Calculated properties

MgInBr2Cl in P4/mmm; r2SCAN; cell volume per atom: 28 A^3/atom
Sc4RuIr3 in I4/mmm; LDA; electronic DOS in a window of about ±0.2 eV centered on the Fermi energy: 0.314 states/eV per atom
ordered Ta0.5Nb0.5SiC2 in P3m1, No. 156, -3% biaxial strain in the (10-10) plane; PBEsol; minimum optical phonon frequency ω_min at the Γ point (imaginary modes negative): 55.45 cm^-1
ordered In0.5GaAl0.5NAs in Pm, No. 6, on the lattice of InGa2AlN2P2; r2SCAN; nearest-neighbor distance averaged over all atoms: 2.095 angstrom; average distance from the As site to its 4 nearest neighbors: 2.387 angstrom
F2OSeY2 in R-3m, No. 166; r2SCAN; cell volume per atom: 16 A^3/atom
Cu2GeHgS2Te2 in C2, No. 5, +2% biaxial strain in the (010) plane; PET-OMat-S (machine-learned potential); cell volume per atom: 25 A^3/atom
1T-TiSe2 in P-3m1; rVV10; E_form: -1.1 eV/atom
KSbTe2 in R-3m, No. 166; PBEsol (remark: without LO-TO splitting); highest optical phonon frequency at Γ: 156 cm^-1
ordered AgHgScTe0.5S2.5 in P1, No. 1; PET-OMAD-S (machine-learned potential); E_form: -0.7 eV/atom
AgSr2LaSe4 in P2/m; r2SCAN; E_form: -1.9 eV/atom
Ta2GaC in R3m; PBEsol; electronic DOS in a window of about ±0.2 eV centered on the Fermi energy: 0.344 states/eV per atom; average Fermi velocity: 5.521 10⁵ m/s; Hill-averaged shear modulus GH: 128.5 GPa; E_Hill: 320.9 GPa; C11: 376.0 GPa; C12: 114.6 GPa
BiSb3Se4Te2 in R3m, No. 160; rVV10 (remark: doubtful: the gap is so narrow that the bands may be inverted); electron band mass: 0.10 m_0
In4Ga2P3As3 in P3m1, at 2 GPa; HSE06; calculated Eg^dir: 0.909 eV
AlGa3N4 in Pmm2; PBEsol (remark: without LO-TO splitting); highest optical phonon frequency at Γ: 715 cm^-1
Al2As3Ga in P3m1, No. 156, -2% biaxial strain in the (10-10) plane; r2SCAN; minimum optical phonon frequency ω_min at the Γ point (imaginary modes negative): 56.67 cm^-1; directionally averaged lattice thermal conductivity κL at 300 K: 48.60 W/m·K; κL perpendicular to c at 300 K: 53.90 W/m·K; c-axis phonon thermal conductivity κph at T = 300 K: 38.01 W/m·K; direction-averaged lattice contribution to the thermal conductivity at 300 K with every element isotopically pure: 49.14 W/m·K
O2Ti in R3m, No. 160, on the lattice of MoO2; r²SCAN+D3(BJ); calculated energy gap: 1.2 eV [expt.: unstrained O2Ti (phase not stated): band gap 3.03 eV (0 K, direct)]
ordered AgIn0.5Ga0.5Se2 in I-4, No. 82; PBEsol; minimum optical phonon frequency ω_min at the Γ point (imaginary modes negative): 25.20 cm^-1; directionally averaged lattice thermal conductivity κL at 300 K: 1.196 W/m·K; κL perpendicular to c at 300 K: 1.239 W/m·K; c-axis phonon thermal conductivity κph at T = 300 K: 1.110 W/m·K; direction-averaged lattice contribution to the thermal conductivity at 300 K with every element isotopically pure: 1.199 W/m·K
AsGa4N2P in P3m1, No. 156; r²SCAN+SOC; cell volume per atom: 16 A^3/atom
BiMoN3 in Cmcm, No. 63, -3% biaxial strain in the (001) plane; PBEsol (remark: without LO-TO splitting); highest optical phonon frequency at Γ: 868 cm^-1
ordered Ba0.5Sr0.5PdAl2 in Amm2, No. 38; r²SCAN+SOC; E_form: -0.6 eV/atom
AgLuS2 in C2, No. 5; PBEsol; static relative permittivity: 17
Sc4InN5 in I4/m; LDA; harmonic mean of the directional hole effective masses: 0.436 m_0
CoIr4Ni in P4/mmm, No. 123; PBEsol; C13: 229.2 GPa; C33: 453.2 GPa; C44: 229.0 GPa; maximum local spin moment: 1.202 Bohr magnetons; Voigt-Reuss-Hill Poisson ratio ν_VRH: 0.255; longitudinal wave speed cL in a polycrystal: 5.505 km/s
C4CrNb3 in Pm-3m, No. 221, +1% biaxial strain in the (001) plane; HSE06; cell volume per atom: 11 A^3/atom